First-principles data

With PET-MAD-S 1.6 (machine-learned potential), we obtain for Ba6GeN2Te [P-6m2] (-1% biaxial strain in the (0001) plane) an elastic strain energy of 1.428 meV/atom and an average in-plane stress (tensile positive) of -0.719 GPa.
Calculations on TiMo₃S₄Se₄ [Pmm2, no. 25] ((010) in-plane biaxial strain of +2%) with rev-vdW-DF2 yield an elastic strain energy of 9.831 meV/atom and an average in-plane stress (tensile positive) of 4.106 GPa.
With Stillinger-Weber (force field), we obtain for Cd₂ZnSTe₂ [Imm2, no. 44] (under biaxial strain of +2% in the (001) plane, other dimensions fixed) an elastic strain energy of 7.835 meV/atom and an average in-plane stress (tensile positive) of 2.138 GPa.
With PET-MAD-S 1.6 (machine-learned potential), we obtain for Ba₂TiSnO₆ [Amm2, no. 38] ([001] axis strained uniaxially by +1.6%) an elastic strain energy of 2.153 meV/atom and a tension-positive uniaxial stress of 3.147 GPa.
Calculations on Sn₃S₅Se [P3m1, no. 156] ((0001) in-plane biaxial strain of +1.5%) with PET-MAD-S 1.6+D3(BJ) (machine-learned potential) yield an elastic strain energy of 5.096 meV/atom and an average in-plane stress (tensile positive) of 2.272 GPa.
Calculations on ScAlO₃ (scandium orthoaluminate) [Cm, no. 8] ([100] axis strained uniaxially by -1.6%) with r2SCAN yield an elastic strain energy of 1.318 meV/atom and a tension-positive uniaxial stress of -2.417 GPa.
With PBEsol, we obtain for MnCoNi [P3m1, no. 156] ((0001) in-plane biaxial strain of +3%) (remark: doubtful) an elastic strain energy of 29.80 meV/atom.
With PBE+D3(BJ), we obtain for ordered Cd₀.₅Hg₀.₅I₂ [P4̄m2, no. 115] ((001) in-plane biaxial strain of -1.5%) an elastic strain energy of 1.265 meV/atom and an average in-plane stress (tensile positive) of -0.319 GPa.
Calculations on NbVO₄ [Cmmm, no. 65] (uniaxial ε_[001] = +2.25%, ε⊥ = 0) with MACE-MPA-0 (machine-learned potential) yield an elastic strain energy of 6.480 meV/atom and a tension-positive uniaxial stress of 7.796 GPa.
With MACE-MPA-0 (machine-learned potential), we obtain for Ta₃Nb₃CN₂ [P3m1, no. 156] ((0001) in-plane biaxial strain of -1.5%) an elastic strain energy of 8.284 meV/atom and an average in-plane stress (tensile positive) of -6.663 GPa.
Calculations on InGa₆AlN₈ [Pm, no. 6] ((010) in-plane biaxial strain of +1%) with r2SCAN yield an elastic strain energy of 2.821 meV/atom and an average in-plane stress (tensile positive) of 3.821 GPa.
Calculations on MoSeTe [R3m, no. 160] (under +6.75% shear between [11̄00] and [112̄0]) with rVV10 yield an elastic strain energy of 16.59 meV/atom and a σ_shear of 3.271 GPa.
Calculations on a 2D sheet of Bi₃SbTe₆ (+2.4% uniaxial strain along the shortest lattice vector) with PBE yield an elastic strain energy of 2.853 meV/atom and a uniaxial membrane stress (negative in compression) of 1.173 N/m.
Calculations on In₄GaPAs₄ [R3m, no. 160] ([0001] axis strained uniaxially by -1.2%) with PBEsol yield an elastic strain energy of 1.209 meV/atom and a tension-positive uniaxial stress of -1.188 GPa.
With Stillinger-Weber (force field), we obtain for ordered Cd₀.₅Hg₀.₅S [P4̄m2, no. 115] (uniaxial ε_[110] = +2%, ε⊥ = 0) an elastic strain energy of 3.019 meV/atom and a tension-positive uniaxial stress of 1.917 GPa.
With CHGNet 0.3.0 (machine-learned potential), we obtain for rocksalt cerium monotelluride (under biaxial strain of +1.5% in the (001) plane, other dimensions fixed) an elastic strain energy of 5.445 meV/atom and an average in-plane stress (tensile positive) of 1.674 GPa.